Simulation summary

[DFT-PBEsol] interstitial C at the Σ11 (113)[1-10] symmetric tilt grain boundary in L12 Al3Sc, area per solute atom of 1.11 nm² (remark: not checked against measurements): segregation energy for the energetically preferred site, interstitial solute in bulk Al3Sc as reference (negative = stable segregation) = -0.41 eV
[RPBE] interstitial N segregated to the Al3Sc(111)/WC-structured TaN(0001) interface with Ta termination of the TaN, one solute atom per 0.87 nm², with TaN strained -1.6% and -1.6% to fit a 1:4 surface-cell match at 0° rotation (remark: not checked against measurements; an idealized interface, with no sites tried inside the TaN): segregation energy for the energetically preferred site, interstitial solute in bulk Al3Sc as reference (negative = stable segregation) = -0.35 eV